We ran DFT-PBEsol on HMo4N3 [P63/mmc, no. 194] and found that its theoretical density is 9.16 g/cm^3, its decomposition energy (negative if stable) is 122 meV per atom and its DOS at the Fermi level is 0.60 per eV per atom. We ran DFT-r2SCAN on Cs2SnF6 (cesium hexafluorostannate) [P-3m1, no. 164] (temperature: 300) and found that its maximum directional lattice thermal conductivity at 300 K from the Boltzmann transport equation with r2SCAN is 1.01 W/(m·K), its isotope-pure κph at T = 300 K, averaged over directions (BTE, r2SCAN) is 0.90 W/(m·K), its Γ_4ph/Γ_total of heat-carrying phonons at 300 K (r2SCAN, BTE) is 27.1 %, its phonon MFP at 50% of cumulative κL at 300 K from the Boltzmann transport equation with r2SCAN is 5.8 nm, its a-axis lattice thermal conductivity at 300 K (r2SCAN, phonon BTE) is 1.01 W/(m·K) and its lattice thermal conductivity along the b axis at 300 K (BTE, r2SCAN) is 1.01 W/(m·K). When B4O12Si3 [P1, no. 1] is calculated with r2SCAN+rVV10, the bulk modulus B0 is 24 GPa. When Na4Bi3 [I4/mmm] is calculated with vdW-DF3-opt2, the theoretical band gap is 0.00 eV.